First-principles data

1. rhombohedral ordered Ga1.5Al0.5O3 (R-3, no. 148): r2SCAN optical dielectric constant 3.75, min ω_opt(Γ) 144 cm-1, highest Γ-point phonon frequency including LO–TO splitting 759 cm-1, average polar-mode frequency ⟨ω⟩ 331 cm-1
2. CaY2O4 (Fd-3m): PBE0 optical dielectric constant 3.28, min ω_opt(Γ) 97 cm-1, highest Γ-point phonon frequency including LO–TO splitting 595 cm-1
3. orthorhombic CaCd3O4 (Cmmm, no. 65): r2SCANh optical dielectric constant 4.65, min ω_opt(Γ) 104 cm-1, highest Γ-point phonon frequency including LO–TO splitting 511 cm-1
4. orthorhombic O4TaTl3 (Imm2, no. 44): r2SCANh optical dielectric constant 4.44, min ω_opt(Γ) 20 cm-1, highest Γ-point phonon frequency including LO–TO splitting 865 cm-1